r2SCAN+rVV10 gives a shorted capacitor of wurtzite Al0.67Sc0.33N (0001) between Ti-ended TiN(111) electrodes (8 cation planes thick, ordered alloy with zigzag chains of the rarer cation, rock-salt TiN strained to fit the film, abrupt single-domain model, with Mo in place of the metal of the electrode's first plane at its top interface, polarized away from the top interface, planes counted from the interface that the polarization points away from) (remark: not checked against measurements; the electrode is strained by up to 5.6%; an electrode reconstructed) an out-of-plane polar displacement of cations relative to anions in cation layer 7 of 0.52 Å and an out-of-plane polar displacement of cations relative to anions in cation layer 8 of 0.55 Å.